Calculated properties

crystal	symmetry	functional	remark	result
Ru2FeSi	Fm-3m	GGA-PBE	doubtful	magnetization M 0.97 μB/atom
NbVC2	P4/mmm	MACE-MPA-0 (machine-learned potential)	-	polycrystalline shear modulus in the Voigt-Reuss-Hill approximation 175.8 GPa; E_VRH 442.7 GPa; c11 521.8 GPa; c12 260.0 GPa; c13 134.8 GPa; c33 650.6 GPa